DFT results

Crystal; Space group; System; Method; Remark; Result; experimental value
Tl₂CuSbS₄; I4̄2m, tetragonal; -; PET-OMAD-S (machine-learned potential); without LO-TO splitting; top zone-centre optical mode 323 cm-1; -
SrCuH₃; Cmc2₁, orthorhombic; -; DFT (PBEsol); without LO-TO splitting; top zone-centre optical mode 1554 cm-1; -
Nb₂RuNiSn₂; I4̄2d, tetragonal; -; DFT (PBEsol); doubtful: the gap is so narrow that the bands may be inverted; electron effective mass m* 0.69 m0; -
LaAuSi; Pmmm, orthorhombic; -; OFR2; -; theoretical electronic band gap 0.00 eV; -
Sc₂HfP₂; Immm, orthorhombic; -; AM05; -; theoretical electronic band gap 0.00 eV; -
InGa₄P₄Sb; R3m, rhombohedral; -; GFN1-xTB (tight binding); -; volume per atom 24.1 Å^3/atom; -
Sr₅MgO₆; C2/m, monoclinic; +1% equibiaxial strain in (100); HSE06 hybrid DFT; -; theoretical electronic band gap 4.91 eV; -
V5Ni; Cmmm; -; HSE06 hybrid DFT; without LO-TO splitting; top zone-centre optical mode 311 cm-1; -
InGeTe₂; R3̄m, rhombohedral; -0.5% [11̄00] uniaxial strain; DFT-LDA; -; "DOS within ~0.2 eV of EF 0.402 states/eV per atom; ⟨vF⟩ 7.702 10⁵ m/s; strain energy per atom 0.092 meV/atom; tension-positive uniaxial stress -0.254 GPa"; -
IrAl2; Fm-3m; -; r2SCAN meta-GGA; -; "calculated density 8.158 g/cm3; mean nearest-neighbour (NN) spacing 2.534 Å; a-axis lattice constant 5.852 Å; average distance from the Al site to its 4 nearest neighbors 2.534 Å"; -
KLi2P; R-3m; -; DFT (PBEsol); -; "mh* (harmonic average over directions) 0.416 m0; GH 17.34 GPa; Hill Young's modulus EH 41.82 GPa; C11 86.29 GPa; C12 12.64 GPa"; -
Rb₂AuH; R3̄m, rhombohedral; -; WC; -; formation energy -0.14 eV atom⁻¹; -
NaLuPo₂; R3̄m, rhombohedral; +2.4% [112̄0] uniaxial strain; optB88-vdW; -; volume per atom 33.3 Å^3/atom; -
TeSeO6; R-3; +2.4% uniaxial strain along [0001], other dimensions held; DFT (PBEsol); -; frequency of the lowest Γ-point optical mode (negative values denote imaginary frequencies) 198.8 cm-1; -
CaSnTe₂; P4/mmm, tetragonal; -3% equibiaxial strain in (001); SOGGA11; -; volume per atom 29.9 Å^3/atom; -
TiCu₂Ni₂; I4/mmm, tetragonal; -; MACE-MPA-0 (machine-learned potential); -; volume per atom 12.5 Å^3/atom; -
TiNb₂TaC₄; Pmm2, orthorhombic; -; DFT (PBEsol); -; theoretical electronic band gap 0.00 eV; -
ZrV₂C₂; R3̄m, rhombohedral; -; HSE06 hybrid DFT; -; frequency of the lowest Γ-point optical mode (negative values denote imaginary frequencies) 136.7 cm-1; -
Cs₂HfBr₂I₄; C2/m, monoclinic; -; HSE06 hybrid DFT; -; "calculated density 4.584 g/cm3; mean nearest-neighbour (NN) spacing 3.000 Å; a-axis lattice constant 14.19 Å; b lattice parameter 8.382 Å; c lattice constant 8.452 Å; cell angle beta (conventional cell) 126.8 degrees"; -
Ca4TeSBr2; P2/m; -; HSE06 hybrid DFT; -; "shear sound speed (polycrystalline) 2.275 km/s; Debye temperature from elastic constants 248.4 K"; -
rock-salt TiN; Fm3̄m, cubic; +2% equibiaxial strain in (111); r2SCAN meta-GGA; -; "a-axis lattice constant 4.272 Å; calculated density 5.277 g/cm3; mean nearest-neighbour (NN) spacing 2.136 Å; shortest N–X distance (X in the first shell) 2.136 Å; longest N–neighbour distance in the first coordination sphere 2.136 Å; strain perpendicular to the (111) plane -1.267 %"; "unstrained TiN (face-centred cubic, Fm-3m): density 5.4 g/cm³ (298 K); unstrained TiN (fcc, Fm-3m): a = 4.24 Å (bulk)"
fluorite-type PtSn₂; -; -; MACE-MPA-0 (machine-learned potential); -; formation energy -0.47 eV atom⁻¹; -
Mg₂Sc₂MoWO₈; C2/m, monoclinic; uniaxial ε_[010] = +1.5%, ε⊥ = 0; HSE06 hybrid DFT; not the ground state; theoretical electronic band gap 1.83 eV; -
Al7NP6; I-4m2; -; PET-OMAD-S (machine-learned potential); -; "C44 58.96 GPa; νH 0.287; empirically predicted hardness HV 6.863 GPa; longitudinal sound speed in the polycrystalline material 7.838 km/s; shear sound speed (polycrystalline) 4.283 km/s; Debye temperature from elastic constants 536.6 K"; -